Computed values

At the LDA level, polar orthorhombic Hf0.75Zr0.25O2 with Ge substituting for 3.12% of the cations (stress-free, Hf23Zr8GeO64 SQS supercell, one configuration) (remark: not checked against measurements) shows a lattice parameter a of 5.197 Å, a lattice parameter b of 4.978 Å and a unit-cell edge c of 5.001 Å.

At the r2SCAN+rVV10 level, (Zn, Zr) co-doped layered hexagonal AlN with 16.7% Zn and 16.7% Zr on the cation sites, layers held flat (εxx = εyy = -3% referred to the wurtzite phase's (0001) plane, one SQS realization, Al32Zn8Zr8N48) (remark: not checked against measurements) shows a lattice parameter a of 3.124 Å and a unit-cell edge c of 5.014 Å.

At the r²SCAN level, layered hexagonal Al0.75Sc0.25N with Si donors on 6.25% of the cation sublattice and compensating metal-site vacancies on 2.08% of it, flat layers imposed (εxx = εyy = 0% referred to the wurtzite phase's (0001) plane, one SQS realization, Al32Sc12Si3N48) (remark: not checked against measurements) shows a lattice parameter a of 3.216 Å and a unit-cell edge c of 4.516 Å.

According to GGA-PBEsol, layered hexagonal (held flat) AlN with Li on 2.08% of the cation sites and Ti on 4.17% of the cation sites (stress-free, one quasi-random Al45Ti2LiN48 cell) (remark: not checked against measurements) has a lattice parameter a of 3.310 Å and a unit-cell edge c of 4.150 Å.

According to RPBE, GaSb [F-43m] (held under 2 GPa of isotropic tension) has a lattice parameter a of 6.406 Å. Experiment gives GaSb (cubic, F-43m) at ambient pressure a = 6.094 Å (298 K).

According to r2SCAN+rVV10, anion-doped polar o-HfO2 with 1.56% of the anion sites occupied by C and 1.56% of the O sites vacant as charge compensation (relaxed lattice, Hf32CO62 simulation cell) (remark: not checked against measurements) has a lattice parameter a of 5.210 Å, a lattice parameter b of 5.038 Å and a unit-cell edge c of 5.064 Å.

At the r²SCAN level, B3-type GaN with cation-site occupancies of 25% Zn and 8.33% Mo (stress-free, Ga32Zn12Mo4N48 SQS supercell, one configuration) (remark: not checked against measurements) shows a lattice parameter a of 4.546 Å.

According to r2SCAN+rVV10, a perovskite cell of 8 SrZrO3 units with 4 of its zirconium atoms replaced by hafnium (one quasi-random atomic arrangement, vanishing stress tensor, symmetry P-1, pseudo-cubic axes a, b, c from shortest to longest) (remark: not checked against measurements) has a lattice parameter a of 4.083 Å, a b of 4.090 Å, a cell parameter along the c axis of 4.090 Å, a V/Z of 68.30 Å^3, an average cation–anion–cation bond angle between linked octahedra of 156.6 ° and a maximum deviation from 90° of the angles between lattice vectors of 0.3 °.

According to r²SCAN, Li/B co-doped rocksalt ZnO with 8.33% Li and 8.33% B on the cation sites (stress-free, Zn40Li4B4O48 SQS supercell, one configuration) (remark: not checked against measurements) has a lattice parameter a of 4.268 Å.

According to GGA-PBEsol, (Ca, Ti) co-doped layered hexagonal AlN with 16.7% Ca and 16.7% Ti on the cation sites, layers held flat (εxx = εyy = +2% referred to the wurtzite phase's (0001) plane, one SQS realization, Al32Ca8Ti8N48) (remark: not checked against measurements) has a lattice parameter a of 3.320 Å and a unit-cell edge c of 4.435 Å.

According to r2SCAN+rVV10, layered hexagonal ZnO with Zr donors on 2.08% of the cation sublattice and compensating metal-site vacancies on 2.08% of it, flat layers imposed (stress-free, Zn46ZrO48 SQS supercell, one configuration) (remark: not checked against measurements) has a lattice parameter a of 3.419 Å and a unit-cell edge c of 4.452 Å.

According to r2SCAN+rVV10, a superlattice of alternating (100) layers of anatase TiO2 and GeO2 (2 and 1 cation planes in turn, stress-free, space group Imma, the ideal anatase cell's axes) (remark: not checked against measurements) has a lattice parameter a of 3.728 Å, a b of 3.770 Å, a cell parameter along the c axis of 9.419 Å and a V/Z of 33.09 Å^3.